{"formula": "RuAl", "sg": "Pm-3m", "case": "dissolved Mn, rich limits set by the pure elements or spontaneous vacancies, ignoring other compounds", "xc": "RPBE on r²SCAN geometries", "remark": "the same calculation in r2SCAN missed its lab check; this route is in doubt", "equilibrium activation energy of diffusion by Ru vacancies, from its most stable site (Ru-rich) [eV]": 4.29, "equilibrium activation energy of diffusion by Al vacancies, from its most stable site (Ru-rich) [eV]": 6.03, "equilibrium activation energy of diffusion by Ru vacancies, from its most stable site (Al-rich) [eV]": 2.41, "equilibrium activation energy of diffusion by Al vacancies, from its most stable site (Al-rich) [eV]": 9.23}
{"formula": "RuTi", "sg": "Pm3̄m", "case": "Al solute, rich limits set by the pure elements or spontaneous vacancies, ignoring other compounds", "xc": "RPBE on r²SCAN geometries", "remark": "the same calculation in r2SCAN missed its lab check; this route is in doubt", "equilibrium activation energy of diffusion by Ru vacancies, from its most stable site (Ru-rich) [eV]": 9.22, "equilibrium activation energy of diffusion by Ti vacancies, from its most stable site (Ru-rich) [eV]": 4.56, "equilibrium activation energy of diffusion by Ru vacancies, from its most stable site (Ti-rich) [eV]": 4.96, "equilibrium activation energy of diffusion by Ti vacancies, from its most stable site (Ti-rich) [eV]": 6.23}